{"formula": "gas-phase reaction LaCl2(OH) → LaCl2 + OH", "xc": "ωB97M-V//PBE0-D3(BJ)", "remark": "not checked against measurements", "BDE_298 [kJ/mol]": 548.2, "G(products) − G(reactants) at 298 K and 1 bar [kJ/mol]": 508, "G(products) − G(reactants) at 500 K and 1 bar [kJ/mol]": 480, "G(products) − G(reactants) at 700 K and 1 bar [kJ/mol]": 452}
{"formula": "a 4-atom Sb cluster on bare monoclinic HfO2(-111)", "case": "lowest form found, unreacted with the surface", "xc": "HSE06+D3(BJ)//r2SCAN+rVV10", "remark": "the same calculation in r2SCAN+rVV10 missed its lab check", "energy gain per atom on clustering of isolated adatoms (positive if clustering is favourable) [eV]": 1.27, "binding energy per atom relative to free atoms (positive = bound) [eV]": 2.65, "ΔE of fission into supported clusters of size 2 and 2 [eV]": 1.48}
{"formula": "amorphous In-Ga-Zn oxide (In:Ga:Zn = 2:2:1)", "case": "O atom (bonded to 1 In and 2 Ga at 1.80 to 2.15 Å), defect-free, quenched sample 5", "xc": "HSE06 on r2SCAN geometries", "remark": "such values missed their lab check; a learned potential made the glass", "¹⁷O quadrupolar coupling constant C_Q [MHz]": 5.46}
{"formula": "the reaction Ir(Me-amd)* + H* → Ir* + HMe-amd* on Al/Ir-terminated IrAl(110)", "case": "HMe-amd: N,N'-dimethylacetamidine, Me-amd: N,N'-dimethylacetamidinate", "xc": "rev-vdW-DF2", "remark": "this method puts whole depositions too far uphill", "ΔEr (each adsorbed species calculated separately) [eV]": 0.60}
{"formula": "an isolated pair of neutral Ne and Ag atoms", "case": "lowest electronic state found, positive if the Ag end is positive", "xc": "scalar-relativistic r2SCAN", "dipole moment function μ(R) at R = 0.2 Å [D]": -0.75, "dipole moment function μ(R) at R = 0.25 Å [D]": -1.22, "dipole moment function μ(R) at R = 0.3 Å [D]": -1.54, "dipole moment function μ(R) at R = 0.35 Å [D]": -1.92, "dipole moment function μ(R) at R = 0.4 Å [D]": -3.65, "dipole moment function μ(R) at R = 0.45 Å [D]": 2.45}
{"formula": "SiO2/Si3N4 interface model 2", "case": "N atom (bonded to 2 Si at 1.62 to 1.63 Å with an angle of 127°; 0.0 Å from the defect's centre; 5.1 Å into the amorphous Si3N4 from the interface) at an N dangling bond (backed by two Si) (charge -1; 5.1 Å into the amorphous Si3N4 from the interface) in a stack", "xc": "HSE06 ΔSCF", "remark": "atoms' shifts narrowly missed their lab check; one small model of the interface", "N 1s chemical shift from the average binding energy in the bulk-like region of the amorphous Si3N4 in the absence of the defect [eV]": -2.87}
{"formula": "second transition state in the aqueous oxidation of the Si-Ge bond of SiH3-GeH3 (a cluster model of SiGe) by H2O2", "case": "3 further explicit waters, etchant at 1 mol/L, multistep oxidation; at this point: Ge-O forms, Si-Ge breaks, O-O breaks and H transfer", "xc": "ωB97M-V/SMD//B3LYP-D4", "Si(central)–Ge(leaving) Wiberg index": 0.72, "IAO partial charge of the central Si [e]": 0.68, "charge of the departing Ge atom in the intrinsic atomic orbital basis [e]": 0.15}
{"formula": "hexagonal SrAu5", "sg": "#191", "case": "(0001) single crystal, in-plane transport perpendicular to [11-20], fully diffuse surface scattering (p = 0)", "xc": "r2SCAN + a Boltzmann size-effect model", "remark": "not checked against measurements; its bulk resistivity comes from a calculation that missed its lab check", "square-wire resistivity at 295 K and 5 nm linewidth [uOhm cm]": 59.0, "square-wire resistivity at 295 K and 10 nm linewidth [uOhm cm]": 41.0, "square-wire resistivity at 295 K and 20 nm linewidth [uOhm cm]": 31.6}
{"formula": "aqueous cleavage of the Zn-O bond of Zn(OH)(H2O)2-OIn(OH)2(H2O) (a cluster model of an oxide of In, Ga, Zn or Sn, such as IGZO or ITO) by acid hydrolysis with H3O⁺", "case": "explicit solvation by 3 extra waters, 1 molar etchant, hydrolytic mechanism", "xc": "LC-ωPBE-D3(BJ)/SMD//B3LYP-D4", "remark": "this method missed its lab check; includes the metal's uptake of water; the metal may hold too few waters; forms with a further bridge, which can be much lower, were left out", "complexation free energy at 25 °C (reactant complex minus separated reactants) [kJ/mol]": -46.4, "free energy change from the separate reactants to the Zn-O bond-breaking transition state at 25 °C [kJ/mol]": -16.8, "G(product complex) − G(separated reactants) at 25 °C [kJ/mol]": -33.2}
{"formula": "SiO2/Si(001)", "case": "Si dangling bond (backed by three Si, a model of the Pb1 centre) near the interface, 0.7 Å from interface 2 on the Si side", "xc": "HSE06", "remark": "one site in one model; shallow levels aren't counted", "stable charge state at the Si VBM [e]": 0.00, "equilibrium charge state at EF = EC in Si [e]": -1}
{"formula": "Si–O bond cleavage in Si(OSiH3)2F-OSiH3 (a cluster model of SiO2) by NH2O⁻ in aqueous solution", "case": "3 added explicit waters, c(etchant) = 1 mol/L, along the associative path", "xc": "r2SCAN-D4/SMD//B3LYP-D4", "remark": "this method missed its lab check", "effective activation Gibbs energy at 25 °C (maximum rise above the lowest preceding minimum, reactants included) [kJ/mol]": 51.2, "log10 of the Eyring rate constant per bond (s⁻¹) at 25 °C and 1 M etchant": 3.8}
{"formula": "first transition state in the aqueous cleavage of the Si-H bond of Si(GeH3)2(SiH3)-H (a cluster model of SiGe) by F⁻", "case": "3 further explicit waters, etchant at 1 mol/L, associative path; at this point: Si-F forms", "xc": "B3LYP-D4/C-PCM", "Si–H distance to the leaving group [angstrom]": 1.485, "magnitude of the imaginary frequency ν‡ [cm^-1]": 49, "Si-F distance (forming bond) [angstrom]": 2.048, "attack angle relative to the bond to the leaving group [°]": 83}
{"formula": "Mo(110) (clean) vs. a-SiO2 (4.1 OH nm⁻²)", "case": "initial uptake of MoOF4 after the inhibitor (dimethylamino)trimethylsilane (100 Pa; a layer with a one-molecule gap in each cell wherever it stays), precursor gas at 10 Pa", "xc": "transition-state theory on r2SCAN+rVV10 (no better than guessing on published processes)", "remark": "this method missed its lab check on sticking probabilities; first steps on ideal surfaces, not a film's selectivity; one patch of a glass that a learned potential made; the slab has a lower form; this approach missed its lab check on selectivity; uptake on Mo(110) may be too high", "log10 of the uptake rate ratio of Mo(110) to SiO2 at 250 °C": 5.7}
{"formula": "subsurface interstitial H under the Ru(10-10) surface", "case": "1.4 H atoms/nm², most stable site 2.15 to 4.3 Å deep", "xc": "BEEF-vdW on rescaled rev-vdW-DF2 geometries", "remark": "the same calculation in rev-vdW-DF2 missed its lab check on pure metals", "dissolution energy of hydrogen (reference: 0.5 H2 gas, negative means exothermic) [eV]": 0.52, "energy relative to adsorbed H [eV]": 0.90}
{"formula": "cubic TiC", "case": "Pt_Ti", "xc": "RPBE", "remark": "not checked against measurements", "principal value of the isotropic elastic dipole tensor, P (positive = expansive) [eV]": 1.8}
{"formula": "O2 adsorbed on a free sheet of graphene", "case": "coverage 0.77 per nm², intact", "xc": "RPBE-D3//r2SCAN+rVV10", "remark": "not checked against measurements", "E_ads (negative for stable adsorption) [eV]": -0.10}
{"formula": "rutile TiO2 with 1 Ge for Ti in 8 formula units", "case": "(110) film clamped to the lattice of MoO2, space group Cm, the ideal rutile cell's axes a ≤ b", "xc": "PBEsol", "remark": "not checked against measurements; for one orientation of the dopants", "unit-cell dimension a [angstrom]": 4.731, "lattice constant b [angstrom]": 4.731, "c-axis lattice constant [angstrom]": 2.773, "cell volume divided by the number of formula units [Å3]": 31.01, "maximum deviation of the cell angles from 90° [°]": 2.5}
{"formula": "α-quartz SiO2(0001) with 9.7 OH per nm², all in geminal Si(OH)2 pairs", "case": "etch step (*O)2Si(OH)2 + HF(g) → (*O)SiF(OH)2 + *OH (HF breaking the Si-O back bond, with a neighbouring group of the surface as the proton's relay), in-plane supercell area: 1.44 nm2", "xc": "HSE06-D3(BJ)//r2SCAN+rVV10", "remark": "not checked against measurements", "reactant adsorption energy before reaction (negative means binding) [eV]": -0.55, "E(product) − E(separated reactants) [eV]": 0.58, "best-site reaction energy, ΔEr, with the separated reactants as the zero of energy [eV]": -0.12}
{"formula": "WSi2", "sg": "I4/mmm", "case": "C11b structure, in hydrostatic tension", "xc": "PBEsol", "remark": "not checked against measurements; in r2SCAN an instability sets in before the peak", "theoretical strength in hydrostatic tension at the first true-stress peak [GPa]": 35.7, "nominal mean linear strain at the stress peak [%]": 12}
{"formula": "aqueous reaction Si(OH)F2-OH + H3O⁺ (acid hydrolysis of the Si-O bond)", "case": "3 added explicit waters, c(etchant) = 1 mol/L, along the associative path", "xc": "LC-ωPBE-D3(BJ)/SMD//B3LYP-D4", "remark": "this method missed its lab check; in ωB97M-V/SMD it lies below a neighboring minimum, so is no barrier from that side; probably too high, as the hydronium must stay beside the bond", "ΔG‡(TS2, H transfer) measured from the separated reactants at 25 °C [kJ/mol]": 53.0, "Gibbs energy ΔG of transition state 3 (hydrogen transfer step) with respect to infinitely separated reactants at 25 °C [kJ/mol]": 53.2}
{"formula": "slab model of the antipolar orthorhombic Pbca ZrO2 (100) surface (free-standing, 7 cation layers)", "case": "indices based on a 10.1 × 5.3 × 5.1 Å unit cell, bare surfaces", "xc": "HSE06 on r2SCAN+rVV10 geometries", "remark": "not checked against measurements; the k-mesh can miss a band edge", "bulk-based electron affinity of the surface with the higher vacuum level [eV]": 3.07, "EA (bulk band edge, lower-vacuum-level surface) [eV]": 2.97}
{"formula": "amorphous multicomponent oxide with In, Ga and Zn cations in a mole ratio of 3:1:1", "case": "O atom (neighbours Ga at 1.82 Å (which has 4 O), In at 2.07 Å (5 O), In at 2.09 Å (6 O)), no defects, quench #4, broadening = 1 eV, energy calibrated to expt. ZnO peak", "xc": "LAK with a full core hole on r2SCAN geometries", "remark": "not checked against measurements; a learned potential made the glass", "maximum cross-section σ_max of the 1st of 4 O K-edge absorption peaks [Mb]": 1.02, "peak absorption cross section at the oxygen K edge (2nd peak out of 4) [Mb]": 0.78, "oxygen K-edge X-ray absorption cross section at peak 3 of 4 [Mb]": 0.63, "O K-edge absorption cross section at the 4th of 4 peaks [Mb]": 0.40}
{"formula": "gaseous Al(CF3)", "case": "name: (trifluoromethyl)aluminium", "xc": "r2SCAN-D4//ωB97X-D3(BJ)", "remark": "not checked against measurements", "electron affinity at the fixed neutral geometry [eV]": 0.78, "adiabatic electron affinity [eV]": 0.88, "anion VDE [eV]": 0.91}
{"formula": "clean molybdenum (110) surface", "case": "reaction BuPO3H2 → C4H10O3P* + H* (by C-H scission; BuPO3H2 = butylphosphonic acid), A = 1.12 nm², P = 10 Pa", "xc": "transition-state theory on optB88-vdW//r2SCAN+rVV10", "remark": "r2SCAN+rVV10 missed its lab check on sticking probabilities; with estimated vibrations", "log10[k(250 °C)/s⁻¹] for the adsorbed precursor state reacting": 5.9}